First-principles data

amorphous HfO2 surface with an OH density of 6.7 nm⁻², reaction O-H* + Y(MeCp)3 → O-Y(MeCp)2* + MeCpH (Y(MeCp)3 = tris(methylcyclopentadienyl)yttrium) at a full inhibitor layer of butanethiol (bound by BuSH + OH* → C4H9S* + H2O; 3.3 per nm²), less one molecule per cell,, 1.19 nm² periodic slab model | r²SCAN+rVV10 (remark: not checked against measurements; one patch of a glass that a learned potential made; the separated products may be too high) | reaction energy to the fully separated products, referenced to the separated reactants: -0.21 eV